DFT results

Hf4Zr in R-3m was studied in r2SCAN, where its bulk modulus B equals 101 GPa.
Within r2SCAN+U, FeGeO₃ (iron metagermanate) in C2/c is found to have a bulk modulus B of 106 GPa. Experimentally, FeGeO3 (phase not stated) has a bulk modulus of 90 GPa.
BaCuO₂(O₂) in P-1 was studied in r2SCAN, where its bulk modulus B equals 49 GPa.
Within r2SCAN, Ca₃Au₂Ga₇ intermetallic in R-3m is found to have a bulk modulus B of 69 GPa.